Simulation summary

Calculations on the aqueous equilibrium [NbO(OH)4(H2O)]⁻ + H3PO4 ⇌ [NbO(HPO4)(OH)2(H2O)]⁻ + 2 H2O (ligand, in any protonation state: phosphate) with ωB97M-V/C-PCM//B3LYP-D4 with no outer waters (remark: not checked against measurements, and ωB97M-V/SMD's mean absolute error on binding constants is 8.1 log units) yield a log10 of the equilibrium constant at 25 °C of 14.6. With r2SCAN-D4/SMD//B3LYP-D4 with no outer waters, we obtain for the aqueous equilibrium [MoOF3(OH)(H2O)]⁻ + HF ⇌ [MoOF4(H2O)]⁻ + H2O (remark: not checked against measurements, and ωB97M-V/SMD's mean absolute error on binding constants is 8.1 log units) a log10 of the equilibrium constant at 25 °C of 6.8. Calculations on the reaction of [VOF3(HF)(H2O)] with HF in water to give [VF5(H2O)] and H2O with DLPNO-CCSD(T)/CBS//B3LYP-D4 plus ωB97M-V/SMD solvation with no outer waters (remark: not checked against measurements, and ωB97M-V/SMD's mean absolute error on binding constants is 8.1 log units; a large T1 diagnostic) yield a log10 of the equilibrium constant at 25 °C of -26.6. Calculations on the aqueous equilibrium [CrO3(OH)]⁻ + HF ⇌ [CrO3F]⁻ + H2O with PBE0-D3(BJ)/SMD//B3LYP-D4 with 12 explicit outer waters (remark: not checked against measurements, and ωB97M-V/SMD's mean absolute error on binding constants is 1.8 log units) yield a log10 of the equilibrium constant at 25 °C of -0.5. With r2SCAN-D4/SMD//B3LYP-D4 with no outer waters, we obtain for the aqueous ligand exchange reaction [SiF5(OH)]²⁻ + HF → [SiF6]²⁻ + H2O (remark: not checked against measurements, and ωB97M-V/SMD's mean absolute error on binding constants is 8.1 log units) a log10 of the equilibrium constant at 25 °C of 11.6. With LC-ωPBE-D3(BJ)/SMD//B3LYP-D4 with no outer waters, we obtain for the reaction of [WF4(OH)(H2O)] with HF in water to give [WF5(H2O)] and H2O (remark: not checked against measurements, and ωB97M-V/SMD's mean absolute error on binding constants is 8.1 log units) a log10 of the equilibrium constant at 25 °C of 2.1. With DLPNO-CCSD(T)/CBS//B3LYP-D4 plus ωB97M-V/SMD solvation with no outer waters and a literature proton hydration energy, we obtain for the aqueous equilibrium [ZrCl(OH)3(H2O)2] + Cl⁻ + H⁺ ⇌ [ZrCl2(OH)2(H2O)2] + H2O (remark: not checked against measurements, and ωB97M-V/SMD's mean absolute error on binding constants is 8.1 log units) a log10 of the equilibrium constant at 25 °C of 10.0. With r2SCAN-D4/SMD//B3LYP-D4 with no outer waters, we obtain for the aqueous equilibrium [MoO3(OH)]⁻ + C4H6O6 ⇌ [MoO2(C4H4O6)(OH)(H2O)]⁻ (ligand, in any protonation state: L-tartrate) (remark: not checked against measurements, and ωB97M-V/SMD's mean absolute error on binding constants is 8.1 log units) a log10 of the equilibrium constant at 25 °C of 4.2. Calculations on ligand substitution in aqueous medium ([Hf(OH)4(H2O)2] + H⁺ + HSO4⁻ ⇄ [Hf(SO4)(OH)2(H2O)3] + H2O) (ligand, in any protonation state: sulfate) with r2SCAN-D4/SMD//B3LYP-D4 with no outer waters and a literature proton hydration energy (remark: not checked against measurements, and ωB97M-V/SMD's mean absolute error on binding constants is 8.1 log units) yield a log10 of the equilibrium constant at 25 °C of 10.7. With ωB97M-V/SMD//B3LYP-D4 with 12 explicit outer waters plus a DLPNO-CCSD(T) correction found without them, we obtain for the aqueous equilibrium [TaO(OH)3(H2O)2] + Br⁻ + H⁺ ⇌ [TaBr(OH)4(H2O)] + H2O (remark: not checked against measurements, and ωB97M-V/SMD's mean absolute error on binding constants is 1.8 log units) a log10 of the equilibrium constant at 25 °C of -6.9. With ωB97M-V/SMD//B3LYP-D4 with 12 explicit outer waters plus a DLPNO-CCSD(T) correction found without them, we obtain for the reaction [Ge(OH)4] + C2H2O4 ⇌ [Ge(C2O4)(OH)2(H2O)2] in aqueous solution (ligand, in any protonation state: oxalate) (remark: not checked against measurements, and ωB97M-V/SMD's mean absolute error on binding constants is 1.8 log units) a log10 of the equilibrium constant at 25 °C of 1.2. Calculations on ligand exchange between [VO(O2)(OH)2]⁻ and H2O2 yielding [VO(O2)2(H2O)]⁻ and H2O in aqueous solution (ligand, in any protonation state: peroxide) with PBE0-D3(BJ)/SMD//B3LYP-D4 with 12 explicit outer waters (remark: not checked against measurements, and ωB97M-V/SMD's mean absolute error on binding constants is 1.8 log units) yield a log10 of the equilibrium constant at 25 °C of 9.4. Calculations on the aqueous equilibrium [Sb(OH)4]⁻ + C2H4O2 ⇌ [Sb(C2H3O2)(OH)3]⁻ + H2O (ligand, in any protonation state: acetate) with PBE0-D3(BJ)/SMD//B3LYP-D4 with 12 explicit outer waters (remark: not checked against measurements, and ωB97M-V/SMD's mean absolute error on binding constants is 1.8 log units) yield a log10 of the equilibrium constant at 25 °C of 6.0. Calculations on the aqueous equilibrium [B(OH)4]⁻ + C6H6O2 ⇌ [B(C6H4O2)(OH)2]⁻ + 2 H2O (ligand, in any protonation state: catecholate) with PBE0-D3(BJ)/SMD//B3LYP-D4 with no outer waters (remark: not checked against measurements, and ωB97M-V/SMD's mean absolute error on binding constants is 8.1 log units) yield a log10 of the equilibrium constant at 25 °C of 7.3. With PBE0-D3(BJ)/SMD//B3LYP-D4 with 12 explicit outer waters, we obtain for the conversion of [Hf(OH)2(H2O)6]²⁺ to [Hf(C6H5O2)(OH)(H2O)5]²⁺ in water with uptake of one C6H6O2 and loss of 2 H2O (ligand, in any protonation state: catecholate) (remark: not checked against measurements, and ωB97M-V/SMD's mean absolute error on binding constants is 1.8 log units) a log10 of the equilibrium constant at 25 °C of 4.8. With r2SCAN-D4/SMD//B3LYP-D4 with 12 explicit outer waters, we obtain for the aqueous equilibrium [SiO2(OH)2]²⁻ + H4SiO4 ⇌ [SiO(H2SiO4)(OH)2]²⁻ + H2O (ligand, in any protonation state: silicate) (remark: not checked against measurements, and ωB97M-V/SMD's mean absolute error on binding constants is 1.8 log units) a log10 of the equilibrium constant at 25 °C of 0.5.